Simulation summary

According to DD-RSH-CAM, the Cl_i defect in bixbyite La2O3 (remark: this charge state isn't settled) has a Cl–O nearest-neighbour bond length for charge +3 of 1.55 Å and a Cl–O nearest-neighbour bond length for charge +2 of 1.63 Å.